Simulation summary

| compound | case | theory | remark | result |
|---|---|---|---|---|
| O vacancy plus added NH near the interface between amorphous Al2O3 and the amorphous InGaZnO4 beneath it | distance from interface 1 into the amorphous InGaZnO4: 0.2 Å | hybrid DFT (HSE06) | one site in one model; shallow levels aren't counted; the passivant doesn't stay bonded at the defect; the defect moves or rebonds away from this site; includes a wider rearrangement of the stack; a more oxidized form may be more stable | thermodynamically stable charge state with EF at the valence band maximum of amorphous InGaZnO4 6 e |
| N replacing O near the interface of an amorphous SiO2 layer on amorphous InGaZnO4 | distance from interface 2 into the amorphous InGaZnO4: 1.1 Å | hybrid DFT (HSE06) | one site in one model; shallow levels aren't counted; the defect moves or rebonds away from this site; includes a wider rearrangement of the stack; a more oxidized form may be more stable; a charge that is stable in HSE06 wasn't tried in r2SCAN | thermodynamically stable charge state with EF at the valence band maximum of amorphous InGaZnO4 5 e; q at EF = E_CBM of amorphous InGaZnO4 -1 e |